Simulation summary

glassy InGaZnO4, O atom (bonded to 2 In and 1 Ga; 3.77 Å from the defect) at an O vacancy holding one H (charge -1; as H on metal; the missing O was bonded to 2 Ga and 1 Zn; nearest metals Zn at 1.6 Å, Ga at 1.8 Å, Ga at 1.9 Å, Zn at 3.2 Å and In at 3.3 Å) / HSE06 on r2SCAN geometries (remark: such values missed their lab check; a learned potential made the glass; it may ionize in a larger cell; metals trap two of the electrons, and in HSE06 such forms are almost never as stable as charge +1) / ¹⁷O NMR quadrupolar coupling parameter C_Q: 5.37 MHz